Calculated properties

We ran r²SCAN+rVV10 on Cl6 K1 Os1 Tl1 (C2) and found that its DOS effective mass m_d* of the conduction band is 8.1 m_0, its effective density of states for electrons at room temperature is 5.8e+20 per cm³, its energy of the next same-spin conduction band above the lowest conduction band is 0.04 eV, its valence-band hole effective mass is 6.3 m_0, its valence-band density-of-states effective mass is 7.4 m_0 and its effective density of states in the valence band at room temperature is 5.1e+20 per cm³.

We ran r²SCAN+U on SrFe(CO3)2 (P-1) and found that its DOS effective mass m_d* of the conduction band is 2.8 m_0, its effective density of states for electrons at room temperature is 1.2e+20 per cm³, its valence-band density-of-states effective mass is 32 m_0 and its effective density of states in the valence band at room temperature is 4.5e+21 per cm³.